Q: What does DFT-LDA give for Al₂AsSb in P3m1 (under uniaxial strain of +2% in the [11̄00] direction)?
A: The softest optical mode frequency at q = 0 (negative if unstable) is 39.90 cm⁻¹.

Q: What does PET-MAD-S 1.6 (machine-learned potential) give for TaSiC2 in R3m?
A: The softest optical mode frequency at q = 0 (negative if unstable) is 177.6 cm⁻¹.

Task: estimate the DFT (PBE) result for SiSn in P6₃mc ((0001) plane strained biaxially by +1%, remaining dimensions unchanged).
Answer: softest optical mode frequency at q = 0 (negative if unstable) 45.77 cm⁻¹

Task: estimate the SevenNet-l3i5+D3(BJ) (machine-learned potential) result for SnSi4C5 in R3m.
Answer: softest optical mode frequency at q = 0 (negative if unstable) 97.39 cm⁻¹

Q: What does DFT (PBE) give for ScAl₃O₆ in P3̄m1 (under 8 GPa)?
A: The softest optical mode frequency at q = 0 (negative if unstable) is 141.8 cm⁻¹ and the average ε∞ is 3.651.

Q: What does CHGNet 0.3.0 (machine-learned potential) give for Ca₂Cu₃O₅ in Immm?
A: The softest optical mode frequency at q = 0 (negative if unstable) is -166.3 cm⁻¹.

Q: What does GFN1-xTB (tight binding) give for In₄P₃As in P3m1?
A: The softest optical mode frequency at q = 0 (negative if unstable) is 28.93 cm⁻¹.

Q: What does DFT (PBE) give for SnPt₃ in Pm3̄m (keeping the VPt₃ lattice)?
A: The softest optical mode frequency at q = 0 (negative if unstable) is 119.9 cm⁻¹.